Computed values

pristine Co(0001), surface Co atom (bonded to 9 Co, and to C and Mo of the adsorbate; level with the adsorbate-free surface's top heavy atom) beside intact adsorbed Mo(CO)6, coverage = 1.19/nm2 by r2SCAN ΔSCF on r2SCAN+rVV10 geometries (remark: its lab check passed, but had no case like this; at best metastable, as a reacted form is lower; about the mean of a spin-split line) => ΔBE(Co 2p3/2) vs. the substrate peak -0.01 eV, Co 2p3/2 initial-state shift vs. the substrate line -0.06 eV, final-state relaxation term in BE(Co 2p3/2) − BE(substrate Co 2p3/2) 0.05 eV